| compound | space group | system | functional | result |
|---|---|---|---|---|
| orthorhombic tantalum vanadium silicide TaV2Si6 | No. 21 | hafnium substituting for tantalum, 1-in-4 replacement | r2SCAN meta-GGA | a-axis lattice constant 4.666 Å; cell length b 8.005 Å; lattice parameter c 6.420 Å; average distance from the dopant site to its 10 nearest neighbors 2.666 Å; relative change in volume per atom 0.880 % |
| hexagonal niobium nickel boride NbNiB | No. 189 | cobalt substituting for nickel, 1-in-9 replacement | r2SCAN meta-GGA | a-axis lattice constant 5.891 Å; lattice parameter c 3.295 Å; average distance from the dopant site to its 12 nearest neighbors 2.484 Å; relative change in volume per atom 0.062 % |
| tetragonal rubidium nickel fluoride Rb3NiF7 | No. 127 | oxygen substituting for fluorine (6-fold site), 1-in-28 replacement | r2SCAN meta-GGA | a-axis lattice constant 7.938 Å; lattice parameter c 5.852 Å; average distance from the dopant site to its 6 nearest neighbors 3.040 Å; relative change in volume per atom 0.504 % |
| orthorhombic La-Zr-Sn compound LaZr2Sn | No. 63 | - | DFT (PBEsol) | a-axis lattice constant 4.419 Å; cell length b 21.97 Å; lattice parameter c 4.390 Å; ρ 6.857 g cm⁻³; mean nearest-neighbour distance 3.148 Å; shortest interatomic distance d_min 3.114 Å |
| CuAl2-type iron digermanide | - | indium substituting for germanium, 1-in-16 replacement | r2SCAN meta-GGA | a-axis lattice constant 5.991 Å; lattice parameter c 4.925 Å; average distance from the dopant site to its 15 nearest neighbors 2.958 Å; relative change in volume per atom 2.643 % |
| monoclinic Al2GaPSb2 | No. 8 | - | r2SCAN meta-GGA | a-axis lattice constant 13.89 Å; cell length b 4.187 Å; lattice parameter c 5.920 Å |
| orthorhombic MnZn2PN4 | No. 42 | tin substituting for phosphorus, 1-in-4 replacement | r2SCAN meta-GGA | a-axis lattice constant 6.388 Å; cell length b 6.381 Å; lattice parameter c 8.702 Å; average distance from the dopant site to its 4 nearest neighbors 2.034 Å; relative change in volume per atom 3.798 % |
| NbWPd2Si2 | P21/m | - | r2SCAN meta-GGA | a-axis lattice constant 6.447 Å; cell length b 3.678 Å; lattice parameter c 7.456 Å |
| Heusler AlRu2Nb | - | gallium substituting for ruthenium, 1-in-16 replacement | r2SCAN meta-GGA | a-axis lattice constant 6.162 Å; average distance from the dopant site to its 8 nearest neighbors 2.701 Å; relative change in volume per atom 0.355 % |
| YZr4O9 | P1 | - | r2SCAN meta-GGA | a-axis lattice constant 5.196 Å; cell length b 6.048 Å; lattice parameter c 6.313 Å |
| Ge2Si | I41/amd | - | r2SCAN meta-GGA | a-axis lattice constant 3.953 Å; lattice parameter c 16.73 Å; ρ 4.404 g cm⁻³; mean nearest-neighbour distance 2.405 Å; shortest distance between non-H atoms 2.405 Å |
| rhombohedral ordered W0.8Mo0.2S2 | No. 160 | arsenic substituting for sulfur (site 5 of 10), 1-in-30 replacement | r2SCAN+D3(BJ) | a-axis lattice constant 3.178 Å; lattice parameter c 91.94 Å; average distance from the dopant site to its 3 nearest neighbors 2.525 Å; relative change in volume per atom -0.378 % |